1. chlorine volume diffusion in crystalline fcc copper: RPBE (remark: the same calculation in r2SCAN missed its lab check) activation energy for diffusion (including any defect formation energy) 1.24 eV
2. boron diffusion along the (10-13)[1-210] symmetric tilt grain boundary in hexagonal close-packed ruthenium: r2SCAN (remark: this method missed its lab check) [1-210] diffusion activation energy, migration plus any defect formation 2.27 eV, [30-3-2] diffusion activation energy, migration plus any defect formation 3.46 eV, activation energy in the easiest direction minus the bulk value 0.52 eV, difference between grain-boundary and bulk activation energies plus segregation energy (lowest-barrier direction) -1.46 eV
3. grain boundary diffusion of Cl along the Σ5 (210)[001] symmetric tilt grain boundary in fcc Au: r2SCAN (remark: this method missed its lab check; may depend on the cell's width) [1-20] diffusion activation energy, migration plus any defect formation 0.77 eV, activation energy in the easiest direction minus the bulk value -0.08 eV, difference between grain-boundary and bulk activation energies plus segregation energy (lowest-barrier direction) -0.76 eV
4. boundary diffusion of Br in fcc Rh along the Σ11 (113)[1-10] symmetric tilt boundary: PBEsol (remark: the same calculation in r2SCAN missed its lab check) [1-10] diffusion activation energy, migration plus any defect formation 2.46 eV, [33-2] diffusion activation energy, migration plus any defect formation 3.26 eV, activation energy in the easiest direction minus the bulk value -0.86 eV, difference between grain-boundary and bulk activation energies plus segregation energy (lowest-barrier direction) -1.58 eV
5. N diffusion along the Σ11 (332)[1-10] symmetric tilt grain boundary in bcc Mo: PBEsol (remark: the same calculation in r2SCAN missed its lab check) [1-10] diffusion activation energy, migration plus any defect formation 2.16 eV, [11-3] diffusion activation energy, migration plus any defect formation 1.49 eV, activation energy in the easiest direction minus the bulk value 0.70 eV, difference between grain-boundary and bulk activation energies plus segregation energy (lowest-barrier direction) -1.57 eV
6. grain boundary diffusion of O along the Σ5 (210)[001] symmetric tilt grain boundary in fcc Ir: r2SCAN (remark: this method missed its lab check) [001] diffusion activation energy, migration plus any defect formation 1.18 eV, [1-20] diffusion activation energy, migration plus any defect formation 1.18 eV, activation energy in the easiest direction minus the bulk value -1.69 eV, difference between grain-boundary and bulk activation energies plus segregation energy (lowest-barrier direction) -3.05 eV
7. Ru self-diffusion along the coincidence interface of Ru(0001) with Ti-terminated TiN(111), coincidence-site match of 16:13 surface cells, θ = 13.9°, TiN strain 0.3%, 0.3%: r2SCAN (remark: this method missed its lab check; an idealized interface) [2-1-10] diffusion activation energy, migration plus any defect formation 3.94 eV, [01-10] diffusion activation energy, migration plus any defect formation 3.94 eV, activation energy in the easiest direction minus the bulk value -1.33 eV